Computed values

We ran DFT-PBEsol on TiMn2Ga in Fm-3m (under biaxial strain of -2.4% in the (001) plane) and found that its density of states within about 0.2 eV of the Fermi level is 0.541 states/eV per atom, its mean Fermi velocity is 1.965 10⁵ m/s, its spin polarisation near the Fermi level is -81.18 %, its largest spin moment on one atom is 1.729 μB, its energy relative to the unstrained cell is 11.19 meV/atom and its mean in-plane stress, positive in tension is -5.934 GPa. When Sc2Y in P6/mmm is calculated with OFR2, the energy of formation is 0.07 eV/atom. We ran DFT-HSE06 on Na2MnSnS4 in I-4 (under biaxial strain of +1% in the (001) plane) and found that its strain normal to the (001) plane is -2.061 %. We ran TASK on ordered Hf0.2Zr0.8S0.6Se1.4 in P3m1 and found that its hole mass (harmonic mean over directions) is 0.341 m_e. When YScAl4 in F-43m is calculated with HISS, the Poisson's ratio (Hill average) is 0.189, the longitudinal speed of sound in a polycrystal is 7.292 km/s, the transverse speed of sound in a polycrystal is 4.515 km/s and the elastic Debye temperature is 554.5 K. When WVSe2Te2 in P3m1 is calculated with rVV10, the volume is 23.8 Å³/atom. When Ti3Mo2Ni in P4/mmm is calculated with DFT-HSE06, the computed band gap is 0.00 eV. When ordered IrCo2Al0.5Ga2.5 in I4/mmm is calculated with HSE12s (remark: doubtful), the volume is 13.6 Å³/atom. We ran MS0 on ordered BeCdS0.5Te1.5 in P-4m2 and found that its energy of formation is -0.46 eV/atom. We ran PET-OMat-S (machine-learned potential) on Au4CuIn in C2/m (remark: without LO-TO splitting) and found that its top optical phonon is 154 cm-1. When ordered CaSn0.5Ge0.5S2 in P2/m (fixed Ca2SnGeSe4 cell) is calculated with SevenNet-l3i5 (machine-learned potential) (remark: without LO-TO splitting), the top optical phonon is 218 cm-1. When BSi2As in I-42d (under biaxial strain of +0.75% in the (001) plane) is calculated with SOGGA, the volume is 16.2 Å³/atom. When WAu5 in Cmmm (fixed WIr5 cell) is calculated with DFT-r2SCAN, the density of states within about 0.2 eV of the Fermi level is 0.834 states/eV per atom. When Ta2Nb4AsP5 in Cm is calculated with SevenNet-0 (machine-learned potential), the volume is 16.4 Å³/atom. We ran MS-PBEl on Y2SbSe in C2/m and found that its volume is 27.0 Å³/atom. When Cd2MnS3 in P63mc is calculated with DFT-HSE06 (remark: not the ground state), the computed band gap is 1.94 eV. We ran DFT-PBEsol on LiFeI4 in I-4 and found that its hole mass (harmonic mean over directions) is 1.573 m_e, its shear modulus (Hill average) is 3.76 GPa, its Young's modulus (Hill average) is 9.64 GPa, its highest zone-centre vibration of the computed cell is 288.6 cm⁻¹, its largest spin moment on one atom is 3.535 μB and its Poisson's ratio (Hill average) is 0.282. When cubic Cs2AgBiCl6 (under biaxial strain of -2.4% in the (001) plane) is calculated with rev-vdW-DF2, the energy relative to the unstrained cell is 6.931 meV/atom and the mean in-plane stress, positive in tension is -1.571 GPa. We ran DFT (LDA) on YZn2 in Imma and found that its density of states within about 0.4 eV of the Fermi level is 0.695 states/eV per atom. We ran DFT-r2SCAN on InGaAl4P2As4 in Cm and found that its volume is 22.9 Å³/atom. We ran SevenNet-l3i5 (machine-learned potential) on ordered In0.2Al0.8P0.2As0.8 in R3m (uniaxially strained by +0.75% along [0001]) and found that its energy relative to the unstrained cell is 0.418 meV/atom and its uniaxial stress, positive in tension is 0.737 GPa. We ran QSGW on rutile GeO2 in P42/mnm (uniaxially strained by +2% along [001]) and found that its computed band gap is 5.00 eV. Experimentally, unstrained GeO2 (rutile, P42/mnm) has a band gap of 4.68 eV. When Cd2Mg4S5Se in R3m is calculated with PET-OMAD-S (machine-learned potential), the volume is 23.8 Å³/atom. When Ca4MgSe5 in R-3m is calculated with DFT-r2SCAN, the mean electron mass is 0.44 m_e.